Calculated properties

compound, space group, case, theory, remark, result, experiment
PbCd3S4, Pm, +2.25% biaxial strain in the (001) plane, LAK, -, average electron effective mass 0.32 m0, -
BaPdS2O, Cmcm, -, r2SCAN meta-GGA, -, ρ 5.293 g/cm^3; avg. NN distance r_NN 2.288 Å; unit cell dimension a 5.353 Å; lattice parameter b 12.37 Å; c-axis length 6.139 Å; mean distance between the barium site and the 2 closest atoms 2.727 Å, -
lithium gallium diselenide, P-4m2, -, AFQMC, -, cohesive energy 3.504 eV/atom, -
stannic sulfide, R-3m, lattice fixed to that of SnSe2, r2SCAN+D3(BJ), -, compression modulus 13 GPa, unstrained SnS2 (P-3m1): bulk modulus = 27.9 GPa
SnSi5Ge6, C222, -, r2SCAN meta-GGA, -, volume 22.4 A^3/atom, -
MnMoAs2, Pmn21, 90° spiral magnetic order, r2SCAN meta-GGA, -, magnetic moment 0.00 μB/atom, -
Lu3AlO, Pm-3m, -, DFT (PBEsol), -, Voigt-Reuss-Hill Poisson ratio ν_VRH 0.257; longitudinal wave velocity of the polycrystalline aggregate 4.180 km s⁻¹; v_t (polycrystal) 2.389 km s⁻¹; Debye characteristic temperature from elastic data 297.0 K, -
carbon dioxide, P42/mnm, at 8 GPa, LAK, doubtful, directional harmonic mean hole mass ⟨1/m_h*⟩⁻¹ 1.912 m0, -
Ca3Ag2Zn2P4, P-3m1, -, DFT (PBEsol), -, N(E) within ~0.4 eV of E_F 0.097 states/eV per atom, -
GeIn2Te4, I-4m2, -, PET-OMAD-S (machine-learned potential), -, lowest optical phonon frequency at Γ (imaginary shown as negative) -70.18 cm⁻¹, -
NiCu2Sn4, C2/m, -, PET-OMat-S (machine-learned potential), -, G_H 29.85 GPa; VRH Young's modulus 79.51 GPa; Voigt-Reuss-Hill Poisson ratio ν_VRH 0.332; longitudinal wave velocity of the polycrystalline aggregate 3.835 km s⁻¹; v_t (polycrystal) 1.923 km s⁻¹; Debye characteristic temperature from elastic data 238.9 K, -
Ta5Cr4Ni, P4/mmm, -, PET-OMat-S (machine-learned potential), -, G_H 61.48 GPa; VRH Young's modulus 168.0 GPa; elastic stiffness c11 327.5 GPa; elastic stiffness c12 152.8 GPa; elastic stiffness c13 152.1 GPa; elastic stiffness c33 320.1 GPa, -
C10H12As2O4, P-1, -, r2SCAN+D3(BJ), -, computed band gap 4.14 eV, -
YScAl4N6, Pm, "under uniaxial strain of +2.4% in the [001] direction, other dimensions fixed", HSEsol, -, computed band gap 2.42 eV, -
Hf3S4SeTe, P3m1, (0001) in-plane biaxial strain of +1.6%, r2SCAN+D3(BJ), -, unit cell dimension a 3.741 Å; c-axis length 18.17 Å; ρ 6.561 g/cm^3; avg. NN distance r_NN 2.612 Å; shortest Te nearest-neighbour distance 2.862 Å; maximum first-shell bond length around tellurium 2.862 Å, -
HgSb2SeSCl2, Cm, -, HSE06 hybrid DFT, -, computed band gap 1.10 eV, -